DFT results

## Pd4NiIn5 [P4/mmm], (110) surface, 9.1 Å film
hybrid DFT (HSE06) results
density of states within about 0.2 eV of the Fermi level: 0.304 states/eV per atom

## Ni$_3$GeTe$_2$ [P6$_3$/mmc, no. 194], 2D sheet, 1 layer
r2SCAN+D3(BJ) results
density of states within about 0.2 eV of the Fermi level: 0.539 states/eV per atom

## MgYAu2 [P4/mmm], (110) surface, 4.8 Å film
DFT (r2SCAN) results
remark: doubtful
density of states within about 0.2 eV of the Fermi level: 0.790 states/eV per atom

## SrAuP [I$\bar{4}$m2, no. 119], (100) slab, 4.3 Å film
DFT (PBEsol) results
remark: doubtful
density of states within about 0.2 eV of the Fermi level: 0.390 states/eV per atom

## SnSeTe [C2/m, no. 12]
TM results
density of states within about 0.2 eV of the Fermi level: 0.392 states/eV per atom

## Sc$_6$GeTe$_5$ [C2/m, no. 12], (100) slab, 10.0 Å film
hybrid DFT (HSE06) results
density of states within about 0.2 eV of the Fermi level: 0.377 states/eV per atom

## CuHgO$_2$ [C2/m, no. 12]
DFT (PBEsol) results
density of states within about 0.2 eV of the Fermi level: 0.361 states/eV per atom
mean Fermi velocity: 3.032 10⁵ m/s
spin polarisation near the Fermi level: -25.60 %
largest spin moment on one atom: 0.233 μB

## ScZrS [P4/nmm]
SG4 results
density of states within about 0.2 eV of the Fermi level: 0.704 states/eV per atom

## Co3Pt3Ni2 [Immm], (100) surface, 9.1 Å film
hybrid DFT (HSE06) results
remark: doubtful: the cells may be in different spin or electronic states, so their differences needn't come from the stated change
density of states within about 0.2 eV of the Fermi level: 0.264 states/eV per atom
spin polarisation near the Fermi level: -6.81 %
largest spin moment on one atom: 2.450 μB

## Hf2Au3Cu, (110) film, about 7 Å thick
hybrid DFT (HSE06) results
density of states within about 0.2 eV of the Fermi level: 0.359 states/eV per atom

## YCuAs$_2$ [I4/mmm, no. 139], (100) slab, 5.8 Å film
DFT (PBEsol) results
density of states within about 0.2 eV of the Fermi level: 0.520 states/eV per atom

## Au$_5$Zn$_2$Ga$_2$ [C2/m, no. 12]
DFT (r2SCAN) results
density of states within about 0.2 eV of the Fermi level: 0.269 states/eV per atom

## MoCoP [Pnma, no. 62], (100) slab, 8.6 Å film
DFT (LDA) results
density of states within about 0.2 eV of the Fermi level: 0.896 states/eV per atom

## Nb$_5$Mo$_4$ [I4/mmm, no. 139], (101) slab, 12.1 Å film
DFT (r2SCAN) results
density of states within about 0.2 eV of the Fermi level: 0.857 states/eV per atom

## TiCoP [Pnma, no. 62], (010) slab, 3.5 Å film
MS1 results
density of states within about 0.2 eV of the Fermi level: 0.968 states/eV per atom

## MgPtSn [P$\bar{6}$2m, no. 189], (10$\bar{1}$0) slab, 17.2 Å film
DFT (r2SCAN) results
remark: doubtful
density of states within about 0.2 eV of the Fermi level: 0.327 states/eV per atom

## MgSc$_2$B$_6$ [P6/mmm, no. 191], (10$\bar{1}$0) slab, 18.6 Å film
hybrid DFT (HSE06) results
density of states within about 0.2 eV of the Fermi level: 0.156 states/eV per atom

## MoRh$_4$ [I4/m, no. 87], (110) slab, 12.8 Å film
optB86b-vdW results
density of states within about 0.2 eV of the Fermi level: 1.231 states/eV per atom

## NbW$_4$Mo [Amm2, no. 38]
DFT (PBEsol) results
density of states within about 0.2 eV of the Fermi level: 0.430 states/eV per atom

## Ca$_2$Sn$_2$AsP [P4mm, no. 99], (110) slab, 8.9 Å film
DFT (PBEsol) results
density of states within about 0.2 eV of the Fermi level: 0.220 states/eV per atom

## YRh2B2C [I4/mmm], (100) surface, 7.5 Å film
r2SCAN+SOC results
density of states within about 0.2 eV of the Fermi level: 0.301 states/eV per atom

## PtAg [P4/nmm, no. 129], (110) slab, 7.9 Å film
DFT (PBEsol) results
remark: doubtful
density of states within about 0.2 eV of the Fermi level: 0.746 states/eV per atom

## W3RuIr2 [P4/mmm]
DFT (r2SCAN) results
density of states within about 0.2 eV of the Fermi level: 0.595 states/eV per atom

## Au2AgAl [P4/mmm]
DFT (r2SCAN) results
density of states within about 0.2 eV of the Fermi level: 0.251 states/eV per atom

## VIr$_5$ [Cmmm, no. 65], (010) slab, 11.4 Å film
HISS results
density of states within about 0.2 eV of the Fermi level: 0.610 states/eV per atom

## Ru (ruthenium metal), (10$\bar{1}$1) slab, 10.2 Å film
HSEsol results
density of states within about 0.2 eV of the Fermi level: 0.790 states/eV per atom

## SrCuGe [P$\bar{6}$m2, no. 187], (11$\bar{2}$0) slab, 6.2 Å film
r2SCAN+D3(BJ)+SOC results
density of states within about 0.2 eV of the Fermi level: 0.626 states/eV per atom

## Zr6MoRh [I4/mmm]
HISS results
density of states within about 0.2 eV of the Fermi level: 0.831 states/eV per atom

## Nb$_3$VTe$_8$ [R$\bar{3}$m, no. 166], 2D sheet, 3 layers
r2SCAN+D3(BJ) results
remark: not the ground state
density of states within about 0.2 eV of the Fermi level: 0.337 states/eV per atom
spin polarisation near the Fermi level: 15.99 %
largest spin moment on one atom: 2.008 μB

## IrPt8 [I4/mmm], (001) surface, 5.8 Å film
hybrid DFT (HSE06) results
density of states within about 0.2 eV of the Fermi level: 0.930 states/eV per atom

## Au6Ag2In [C2/m], (010) surface, 4.2 Å film
hybrid DFT (HSE06) results
remark: doubtful
density of states within about 0.2 eV of the Fermi level: 0.263 states/eV per atom

## Au$_2$SnSb [R$\bar{3}$m, no. 166]
r2SCAN+SOC results
density of states within about 0.2 eV of the Fermi level: 0.461 states/eV per atom
mean Fermi velocity: 9.870 10⁵ m/s